| crystal | system | method | remark | result |
|---|---|---|---|---|
| the reaction CH3CH2OH* → CH3CHOH* + H* on Ru(0001) precovered with 9.8 CO per nm² | 1.02 nm² cell | harmonic transition-state theory on rev-vdW-DF2 | this method missed its lab check on clean surfaces' barriers; the barrier may be too high, as the path starts above the reactants' lowest state | log10 k_fwd (s⁻¹) at 200 °C 0.0; log10 k_fwd (s⁻¹) at 300 °C 2.2; log10 k_fwd (s⁻¹) at 400 °C 3.8 |
| the reaction TiCpCl3* → TiCpCl2* + Cl* on Al-terminated γ-TiAl(110) precovered with 17.5 Al per nm² | 1.37 nm² cell | harmonic transition-state theory on rev-vdW-DF2 | this method missed its lab check on clean surfaces' barriers; an adsorbed state may be short-lived; may be too fast, as any rise to the separated fragments isn't counted | log10 k_fwd (s⁻¹) at 200 °C 12.0; log10 k_fwd (s⁻¹) at 300 °C 12.1; log10 k_fwd (s⁻¹) at 400 °C 12.2 |
| SiH3OCH(CH3)2* dissociation to SiH2OCH(CH3)2* + H* on the Ti5Si3(0001) surface exposing both Si and Ti | - | harmonic transition-state theory on RPBE//rev-vdW-DF2 | the program warned about an electronic state; the saddle has no imaginary mode on a rigid slab; the barrier may be too low, as DFT didn't follow the whole path; it probably has a faster way to split; the saddle is mainly another motion than the bond's breaking | log10 k_fwd (s⁻¹) at 200 °C 9.0; log10 k_fwd (s⁻¹) at 300 °C 9.7; log10 k_fwd (s⁻¹) at 400 °C 10.2; log10(k_rev/s⁻¹) at 300 °C, per site at unit coverages 1.0 |
| reaction Co(cyclo[C(CHCH3)CHCHCHCH])* → Co* + cyclo[C(CHCH3)CHCHCHCH]* on Co/Si-terminated CoSi2(110) | - | harmonic transition-state theory on r²SCAN+rVV10//rev-vdW-DF2 | the same calculation in rev-vdW-DF2 missed its lab check on barriers; the surface itself rearranges | log10 k_fwd (s⁻¹) at 200 °C 6.8; log10 k_fwd (s⁻¹) at 300 °C 8.2; log10 k_fwd (s⁻¹) at 400 °C 9.1 |
| *HCOOH → *CHOH + *O on Mo(110) predosed with oxygen to 6.2 atoms nm⁻² | lateral cell area: 1.12 nm² | harmonic transition-state theory on r²SCAN+rVV10//rev-vdW-DF2 | the same calculation in rev-vdW-DF2 missed its lab check on clean surfaces' barriers; the barrier may be too high, as the path starts above the reactants' lowest state | log10 k_fwd (s⁻¹) at 200 °C 8.2; log10 k_fwd (s⁻¹) at 300 °C 9.1; log10 k_fwd (s⁻¹) at 400 °C 9.7 |
| AlH(CH3)* dissociation to Al(CH3)* + H* on the RuAl(110) surface exposing both Al and Ru | - | harmonic transition-state theory on optB88-vdW//rev-vdW-DF2 | the same calculation in rev-vdW-DF2 missed its lab check on barriers | log10 k_fwd (s⁻¹) at 200 °C 11.9; log10 k_fwd (s⁻¹) at 300 °C 12.2; log10 k_fwd (s⁻¹) at 400 °C 12.4 |
| surface decomposition of PH2* to PH* + H* on the Al termination of NiAl(100) | - | harmonic transition-state theory on rev-vdW-DF2 | this method missed its lab check on barriers | log10 k_fwd (s⁻¹) at 200 °C 7.4; log10 k_fwd (s⁻¹) at 300 °C 8.4; log10 k_fwd (s⁻¹) at 400 °C 9.2; log10(k_rev/s⁻¹) at 300 °C, per site at unit coverages 0.5 |
| reaction Zr(CH3O)(MeCp)(CH3)* → Zr(MeCp)(CH3)* + CH3O* on Al-terminated D023-ZrAl3(110) | - | harmonic transition-state theory on rev-vdW-DF2 | this method missed its lab check on barriers | log10 k_fwd (s⁻¹) at 200 °C 5.4; log10 k_fwd (s⁻¹) at 300 °C 6.8; log10 k_fwd (s⁻¹) at 400 °C 7.7; log10(k_rev/s⁻¹) at 300 °C, per site at unit coverages 4.0 |
| reaction WH2Cp2* + H* → WH2(Cp)* + CpH* on W(110) | - | harmonic transition-state theory on rev-vdW-DF2 | this method missed its lab check on barriers; an adsorbate's ring lies on the surface, and has nearly left its metal; the saddle is only one stage's, and another may be higher; the barrier may be far too high, as the path may not begin at the reactant's lowest pose; DFT didn't follow the whole path | log10 of the forward rate constant in s⁻¹ at 200 °C, per site at unit coverages -3.0; log10 of the forward rate constant in s⁻¹ at 300 °C, per site at unit coverages -0.2; log10 of the forward rate constant in s⁻¹ at 400 °C, per site at unit coverages 1.7 |
| reaction acac* → CH3CCHC(CH3)O* + O* on Al/Cu-terminated θ-CuAl2(101) | acac: acetylacetonate | harmonic transition-state theory on rev-vdW-DF2 | this method missed its lab check on barriers | log10 k_fwd (s⁻¹) at 200 °C 7.7; log10 k_fwd (s⁻¹) at 300 °C 8.3; log10 k_fwd (s⁻¹) at 400 °C 8.8 |
| step in which adsorbed CH3NCH and adsorbed O react to give adsorbed CH3NC and adsorbed OH on Ni(111) | - | harmonic transition-state theory on r²SCAN+rVV10//rev-vdW-DF2 | the same calculation in rev-vdW-DF2 missed its lab check on barriers | log10 of the forward rate constant in s⁻¹ at 200 °C, per site at unit coverages 1.3; log10 of the forward rate constant in s⁻¹ at 300 °C, per site at unit coverages 3.6; log10 of the forward rate constant in s⁻¹ at 400 °C, per site at unit coverages 5.2; log10(k_rev/s⁻¹) at 300 °C, per site at unit coverages 1.1 |
| dissociation of adsorbed NH3 into adsorbed NH2 and H on the N-covered, Si-terminated TaSi2(10-12) surface (7.9 N nm⁻²) | lateral cell area: 1.53 nm² | harmonic transition-state theory on optB88-vdW//rev-vdW-DF2 | the same calculation in rev-vdW-DF2 missed its lab check on clean surfaces' barriers; the surface itself rearranges; the barrier may be too high, as the path starts above the reactants' lowest state; the layer rearranges into a higher form than its reference, and a lower one may exist; the search may have missed a lower arrangement of the layer; may include a further rebuilding of the surface | log10 k_fwd (s⁻¹) at 200 °C -0.5; log10 k_fwd (s⁻¹) at 300 °C 1.9; log10 k_fwd (s⁻¹) at 400 °C 3.6; log10(k_rev/s⁻¹) at 300 °C, per site at unit coverages -7.1 |
| the reaction SiHCl3* → SiCl3* + H* on Si-terminated IrSi(011) (axes b < a < c) precovered with 2.5 CH2CHCH2 per nm² | 1.57 nm² cell | harmonic transition-state theory on rev-vdW-DF2 | this method missed its lab check on clean surfaces' barriers; the saddle has no imaginary mode on a rigid slab; may be too fast, as any rise to the separated fragments isn't counted | log10 k_fwd (s⁻¹) at 200 °C 4.1; log10 k_fwd (s⁻¹) at 300 °C 5.5; log10 k_fwd (s⁻¹) at 400 °C 6.5; log10 of the reactive uptake coefficient at 300 °C, excluding site blocking by the layer -7.4 |
| Ti(NH)I3* dissociation to TiNI3* + H* on the TiN(100) surface exposing both N and Ti | - | harmonic transition-state theory on rev-vdW-DF2 | this method missed its lab check on barriers | log10 k_fwd (s⁻¹) at 300 °C 0.0 |
| reaction Si2Cl6* → 2 SiCl3* on Co/Si-terminated CoSi(100) precovered with 2.6 acac per nm² | 1.56 nm² cell, acac: acetylacetonate | harmonic transition-state theory on optB88-vdW//rev-vdW-DF2 | the same calculation in rev-vdW-DF2 missed its lab check on clean surfaces' barriers; a lower path, on which other bonds change too, may exist; may be too fast, as any rise to the separated fragments isn't counted | log10 k_fwd (s⁻¹) at 200 °C -11.4; log10 k_fwd (s⁻¹) at 300 °C -7.4; log10 k_fwd (s⁻¹) at 400 °C -4.6; log10 of the reactive uptake coefficient at 300 °C, excluding site blocking by the layer -18.2 |
| the reaction Rh(MeCp)(chd)* → Rh(cyclo[C(CH2)CHCHCHCH])(chd)* + H* on Rh(111) precovered with 7.6 O per nm² | 1.57 nm² cell, chd: 1,3-cyclohexadiene | harmonic transition-state theory on RPBE//rev-vdW-DF2 | includes a transfer of charge that depends on the cell, and is probably overstated; the layer has a lower arrangement that the search missed; the barrier may be too high, as the path starts above the reactants' lowest state; the layer rearranges into a higher form than its reference, and a lower one may exist; the search may have missed a lower arrangement of the layer; may be too fast, as any rise to the separated fragments isn't counted | log10 k_fwd (s⁻¹) at 200 °C -7.2; log10 k_fwd (s⁻¹) at 300 °C -3.9; log10 k_fwd (s⁻¹) at 400 °C -1.5 |